DFT results

amorphous La0.5Y0.5O0.91N0.39/GaN interface
functional: r2SCAN with hybrid band edges
remark: a learned potential made the glass; this method failed a lab check: barrier for electrons
electron barrier: 0.518 eV

rhombohedral CaPtF6 (01-12) contacted by trigonal Sb2Te (0001)
functional: r2SCAN+rVV10 with HSE06 band edges
remark: this method failed a lab check: a barrier's change between two metals on one substrate
electron barrier: 0.84 eV
hole barrier: 3.81 eV